At the WC level, orthorhombic ordered Hg₀.₂₅Zn₀.₇₅Se₀.₂₅Te₀.₂₅S₀.₅ (Pmm2, no. 25) (remark: doubtful: it includes the strain energy of another functional's geometry) shows a HgZn<sub>3</sub>SeTe<sub>3</sub>–HgZn<sub>3</sub>SeS<sub>3</sub> mixing energy (Pmm2 endmembers as reference) of 19.01 meV atom⁻¹.
At the WC level, HgZn<sub>3</sub>SeTe<sub>2</sub>S (Pm, #6) (remark: doubtful: it includes the strain energy of another functional's geometry) shows a HgZn<sub>3</sub>SeTe<sub>3</sub>–HgZn<sub>3</sub>SeS<sub>3</sub> mixing energy (Pmm2 endmembers as reference) of 15.61 meV atom⁻¹.